First-principles data

r²SCAN+rVV10 run on PdAgSb6 [C2/m, monoclinic] finished: heat of formation = 0.0 eV/atom
r²SCAN run on CsCl-type DyAl finished: heat of formation = -0.5 eV/atom
r²SCAN run on VMo4Si3 [I4/mcm] finished: heat of formation = -0.5 eV/atom
r²SCAN+rVV10 run on K3Cu2NpCl9 [C2/m] finished: heat of formation = -1.8 eV/atom
r²SCAN run on MgMnCu4In2 [P4/mmm, tetragonal] finished: heat of formation = -0.1 eV/atom
r²SCAN+rVV10 run on K2AgBr3 [Pnma] finished: heat of formation = -1.5 eV/atom
r²SCAN run on Sr3Au2Ga4 [C2/m, monoclinic] finished: heat of formation = -0.7 eV/atom
r²SCAN run on Ta4CuGa [I422] finished: heat of formation = -0.2 eV/atom
r²SCAN run on Ca6Rh2Au [Immm, orthorhombic] finished: heat of formation = -0.4 eV/atom
r²SCAN+U run on Lu2Co(SO4)2(TeO3)2 [P-1, triclinic] finished: heat of formation = -2.1 eV/atom
r²SCAN+rVV10 run on HfZrBi4 [I422] finished: heat of formation = -0.3 eV/atom
r²SCAN run on Pd3Au3InAl2 [P-62m, hexagonal] finished: heat of formation = -0.5 eV/atom
r²SCAN run on Ca2MgGa7 [P-4m2, tetragonal] finished: heat of formation = -0.4 eV/atom
r²SCAN run on YPtIn5 [P4/mmm, tetragonal] finished: heat of formation = -0.5 eV/atom
r²SCAN+rVV10 run on RbCeCuBr6 [P-1] finished: heat of formation = -1.5 eV/atom
r²SCAN run on Cu5Au6Si [Immm, orthorhombic] finished: heat of formation = 0.0 eV/atom
r²SCAN+rVV10 run on TlAg2Np3S8 [R3m, rhombohedral] finished: heat of formation = -1.2 eV/atom
r²SCAN run on CaIr2GaAs [P4/nmm, tetragonal] finished: heat of formation = -0.7 eV/atom
r²SCAN run on InGa3Sn3 [R-3, rhombohedral] finished: heat of formation = 0.1 eV/atom
r²SCAN+rVV10 run on PdIBr [P21/c, monoclinic] finished: heat of formation = -0.3 eV/atom
r²SCAN run on NaPr3Ge4O13 [P-1, triclinic] finished: heat of formation = -2.6 eV/atom
r²SCAN run on Ba2Zn2SbAsF2 [P4mm, tetragonal] finished: heat of formation = -2.1 eV/atom
r²SCAN+rVV10 run on Ba7B4Se13 [C2/c, monoclinic] finished: heat of formation = -1.5 eV/atom
r²SCAN+rVV10 run on AsP [C2/m, monoclinic] finished: heat of formation = 0.1 eV/atom